Relaxed structures from a DFT study of the aqueous cleavage of the Si-O bond of SiF3-OSiH3 (a cluster model of SiO2) by acid hydrolysis with H3O⁺; 2 further explicit waters

They can include metastable forms and fragments. Learned potentials proposed many of the starting structures.

The reactants' complex (3 F, 10 H, 4 O and 2 Si atoms, charge +1, singlet), relaxed in B3LYP-D4 in a continuum of water:
19
pbc="F F F"
F -1.619 0.24 1.486
Si -0.735 -1.062 1.669
F 0.167 -0.877 2.96
F -1.776 -2.205 2.045
O 0.068 -1.481 0.382
Si 1.29 -1.814 -0.691
O 1.013 1.334 1.118
O -1.903 0.559 -1.742
O 0.208 1.836 -1.228
H 1.596 -3.257 -0.6
H 0.799 -1.461 -2.04
H 2.472 -1.003 -0.331
H 1.979 1.241 1.159
H 0.794 2.028 1.761
H 0.537 1.672 -0.255
H -2.52 0.538 -0.992
H -1.72 -0.373 -1.949
H 0.023 2.785 -1.339
H -0.672 1.301 -1.411

The products' complex (3 F, 10 H, 4 O and 2 Si atoms, charge +1, singlet), relaxed in B3LYP-D4 in a continuum of water:
19
pbc="F F F"
F -2.249 0.323 -2.963
Si -2.156 1.018 -1.541
F -3.648 1.157 -1.019
F -1.597 2.483 -1.764
O 1.26 0.641 0.575
Si 2.432 1.794 0.261
O 1.197 -1.768 1.294
O -1.168 -2.216 0.331
O -1.197 0.261 -0.526
H 1.972 3.119 0.737
H 2.711 1.854 -1.193
H 3.624 1.347 1.01
H 1.217 -1.859 2.265
H 1.31 -0.761 1.051
H 0.377 0.688 0.135
H -1.212 -2.902 -0.358
H -1.863 -2.441 0.974
H -1.28 -0.701 -0.24
H 0.268 -2.036 0.969

An intermediate (3 F, 10 H, 4 O and 2 Si atoms, charge +1, singlet), relaxed in B3LYP-D4 in a continuum of water:
19
pbc="F F F"
F -0.6 2.63 -1.327
Si -0.137 1.716 -0.022
F -1.638 1.655 0.567
F 0.953 2.813 0.445
O 0.402 0.432 -0.92
Si 0.814 0.399 -2.56
O 0.163 -2.036 0.057
O -0.995 -1.399 2.223
O 0.326 0.827 1.582
H 1.454 -0.919 -2.756
H -0.403 0.513 -3.389
H 1.762 1.497 -2.843
H 0.293 -1.11 -0.327
H -0.363 -1.915 0.938
H -0.382 -2.551 -0.57
H -0.738 -1.864 3.039
H -1.967 -1.366 2.221
H -0.209 0.045 1.904
H 1.266 0.63 1.74

An intermediate (3 F, 10 H, 4 O and 2 Si atoms, charge +1, singlet), relaxed in B3LYP-D4 in a continuum of water:
19
pbc="F F F"
F 1.742 -0.811 1.664
Si 1.676 -0.914 0.055
F 1.377 -2.351 -0.633
F 3.311 -1.088 -0.105
O -0.2 -0.808 0.227
Si -1.391 -1.813 -0.494
O -1.128 1.321 1.447
O 1.594 0.484 -0.838
O -0.136 2.361 -0.699
H -2.663 -1.142 -0.16
H -1.143 -1.836 -1.947
H -1.304 -3.154 0.111
H -0.699 1.587 2.279
H -0.554 -0.036 0.776
H -2.085 1.327 1.619
H 2.446 0.818 -1.165
H 0.559 1.615 -0.843
H -0.634 2.095 0.149
H -0.768 2.344 -1.444
